We ran RPBE//r2SCAN+rVV10 on O/Cl:Ge(100)-(2×1) (one Cl on every dimer atom, 18.8 O nm⁻²) (in-plane supercell area: 1.28 nm2) (remark: a rebuilt layer, which a real surface needn't reach; r2SCAN+rVV10 missed its lab check on level shifts) and found that its vacuum-level shift ΔE_vac from the unmodified surface, with the slab-interior potential as reference is -0.20 eV. When diamond(100)-(2×1), with one H on each dimer atom, after replacing 4.0 H per nm² by Br (in-plane supercell area: 1.01 nm2) is calculated with RPBE//r2SCAN+rVV10 (remark: r2SCAN+rVV10 missed its lab check on level shifts), the vacuum-level shift ΔE_vac from the unmodified surface, with the slab-interior potential as reference is 1.44 eV. We ran r2SCAN+rVV10 on Si(111), with one F on each top Si atom, after adsorbing 1.7 F per nm² (1.15 nm² cell) (remark: a rebuilt layer, which a real surface needn't reach; this method missed its lab check on level shifts) and found that its vacuum-level shift ΔE_vac from the unmodified surface, with the slab-interior potential as reference is -0.02 eV.